Calculated properties

[r2SCAN + spin-orbit coupling] CsNaZnBr₄ in P2₁/m: valence-band spin splitting Δv = 0.00 meV, valence-band spin-splitting strength αv = 0.00 eV Å, magnitude of the conduction-band spin splitting = 0.00 meV, spin-splitting parameter α of the conduction band = 0.00 eV Å
[r2SCAN + spin-orbit coupling] C6H11N2O4P in P-1: valence-band spin splitting Δv = 0.00 meV, valence-band spin-splitting strength αv = 0.00 eV Å, magnitude of the conduction-band spin splitting = 0.00 meV, spin-splitting parameter α of the conduction band = 0.00 eV Å
[r2SCAN + spin-orbit coupling] Ca3Ge(SO4)2(OH)6·3H2O in P63/mmc: valence-band spin splitting Δv = 0.00 meV, valence-band spin-splitting strength αv = 0.00 eV Å, magnitude of the conduction-band spin splitting = 0.00 meV, spin-splitting parameter α of the conduction band = 0.00 eV Å
[r2SCAN + spin-orbit coupling] C₁₂H₇BrCl₂O₃S in P1̄: valence-band spin splitting Δv = 0.00 meV, valence-band spin-splitting strength αv = 0.00 eV Å, magnitude of the conduction-band spin splitting = 0.00 meV, spin-splitting parameter α of the conduction band = 0.00 eV Å
[r2SCAN + spin-orbit coupling] C13H21NO4S in C2: valence-band spin splitting Δv = 0.00 meV, magnitude of the conduction-band spin splitting = 0.00 meV
[r2SCAN + spin-orbit coupling] KLaTe4 in P4/nbm: valence-band spin splitting Δv = 0.00 meV, valence-band spin-splitting strength αv = 0.00 eV Å, magnitude of the conduction-band spin splitting = 0.00 meV, spin-splitting parameter α of the conduction band = 0.00 eV Å
[r2SCAN + spin-orbit coupling] SrLaAgTe₃ in Pnma: valence-band spin splitting Δv = 0.00 meV, valence-band spin-splitting strength αv = 0.00 eV Å, magnitude of the conduction-band spin splitting = 0.00 meV, spin-splitting parameter α of the conduction band = 0.00 eV Å
[r2SCAN + spin-orbit coupling] KZnP₃O₉ in R3: valence-band spin splitting Δv = 0.00 meV, magnitude of the conduction-band spin splitting = 0.00 meV
[r2SCAN + spin-orbit coupling] MgZn₄(Se₂O₄)(Se₂O₅)₂(SeO₃)₂ in P1: valence-band spin splitting Δv = 8 meV, magnitude of the conduction-band spin splitting = 6 meV, spin-splitting parameter α of the conduction band = 0.05 eV Å
[r2SCAN + spin-orbit coupling] C₆H₁₆GaNO in P2₁: valence-band spin splitting Δv = 1 meV, magnitude of the conduction-band spin splitting = 0.00 meV
[r2SCAN + spin-orbit coupling] KGaP₂O₇ in P2₁/c: valence-band spin splitting Δv = 0.00 meV, valence-band spin-splitting strength αv = 0.00 eV Å, magnitude of the conduction-band spin splitting = 0.00 meV, spin-splitting parameter α of the conduction band = 0.00 eV Å
[r2SCAN + spin-orbit coupling] CsLiZn₂Cl₆ in C2/c: valence-band spin splitting Δv = 0.00 meV, valence-band spin-splitting strength αv = 0.00 eV Å, magnitude of the conduction-band spin splitting = 0.00 meV, spin-splitting parameter α of the conduction band = 0.00 eV Å
[r2SCAN + spin-orbit coupling] Sr₂LaF₇ in P3m1: valence-band spin splitting Δv = 0.00 meV, magnitude of the conduction-band spin splitting = 67 meV
[r2SCAN + spin-orbit coupling] K₂BaZn₂S₄ in C2/m: valence-band spin splitting Δv = 0.00 meV, valence-band spin-splitting strength αv = 0.00 eV Å, magnitude of the conduction-band spin splitting = 0.00 meV, spin-splitting parameter α of the conduction band = 0.00 eV Å
[r2SCAN + spin-orbit coupling] NaAgCaCl₄ in Imma: valence-band spin splitting Δv = 0.00 meV, valence-band spin-splitting strength αv = 0.00 eV Å, magnitude of the conduction-band spin splitting = 0.00 meV, spin-splitting parameter α of the conduction band = 0.00 eV Å
[r2SCAN + spin-orbit coupling] Ba₃GeAs₄ in Pnma: valence-band spin splitting Δv = 0.00 meV, valence-band spin-splitting strength αv = 0.00 eV Å, magnitude of the conduction-band spin splitting = 0.00 meV, spin-splitting parameter α of the conduction band = 0.00 eV Å